DFT results

Calculations on oxygen-vacancy–hydrogen complex near the interface of an amorphous HfO2 film on amorphous In2O3 (z = 1.0 Å into amorphous HfO2, with z = 0 at interface 1) with HISS (remark: one site in one model; shallow levels aren't counted; the passivant doesn't stay bonded at the defect; a nearby site is lower; a lower state of another sort isn't counted; its depth differs with its charge) yield a thermodynamically stable charge state for all Fermi levels in the gap of amorphous In2O3 of 3 e.